DFT results

Calculations on the (110) surface of Li2Cd3GeTe3Se2S in Cm with r2SCAN+rVV10 yield a surface energy of 0.30 J/m².
With r2SCAN+rVV10, we obtain for the AgGaH6K2(210) surface in Fm-3m a surface energy of 0.26 J/m².
With r2SCAN meta-GGA, we obtain for the Cu4KS3(103) surface in P4/mmm (remark: perhaps lowered by a distortion) a surface energy of 0.32 J/m².
Calculations on the Li6S5Sn4(201) surface in C2/m with r2SCAN+rVV10 yield a surface energy of 0.46 J/m².
Calculations on the tetragonal BLiO2(110) surface with r2SCAN meta-GGA yield a surface energy of 0.89 J/m².
Calculations on the Co5In11(010) surface in P2/m with r2SCAN meta-GGA yield a surface energy of 0.86 J/m².
With r2SCAN meta-GGA, we obtain for the (001) surface of Cs2GeSi in I-4c2 a surface energy of 0.23 J/m².
Calculations on the (10-2) surface of SnSb4As3 in Pm with r2SCAN meta-GGA yield a surface energy of 0.34 J/m².
Calculations on the O4SSi(001) surface in P2_1/c with r2SCAN meta-GGA yield a surface energy of 0.04 J/m².
With r2SCAN meta-GGA, we obtain for the Bi2O7TiZr(110) surface in P4_1 a surface energy of 0.87 J/m².
Calculations on the BaO6SrTi2(11-23) surface in R3m with r2SCAN+rVV10 yield a surface energy of 1.35 J/m².
Calculations on the Ga4GeHg2P8Si(101) surface in P2 with r2SCAN meta-GGA yield a surface energy of 0.74 J/m².
Calculations on the Al3Be2Mn2Rh5Se16(100) surface in P2/m with r2SCAN meta-GGA (remark: may be polar) yield a surface energy of 0.72 J/m².
Calculations on the (0001) surface of TiNbS4 in P-3m1 with r2SCAN+rVV10 yield a surface energy of 0.20 J/m².
With r2SCAN meta-GGA, we obtain for the (0001) surface of PdAl3O6H2 in P-3m1 a surface energy of 0.71 J/m².
With r2SCAN+rVV10, we obtain for the (11-21) surface of NF3 in P63 a surface energy of 0.10 J/m².